Computed values

Formula, Space group, Method, Remark, Result
Be5SSe4, R3m, DFT-PBEsol, -, static permittivity 7.7
Hg4Br3Cl3I2, Fmm2, PBEsol+D3(BJ), doubtful: it includes the strain energy of another functional's geometry, energy of mixing from Hg2Br3I and Hg2Cl3I in the Pmm2 structure 4.026 meV/atom